DFT results

Calculations on W<sub>2</sub>NiCu [#147] with r2SCAN meta-GGA (remark: the magnetic order is undecided) yield a maximum on-site magnetic moment of 0.75 μ_B, a spontaneous magnetization of 0.11 T, an absolute spin polarisation at the Fermi level of 31 % and an energy advantage of parallel spin alignment over the best alternative arrangement of 0.0 meV per magnetic atom.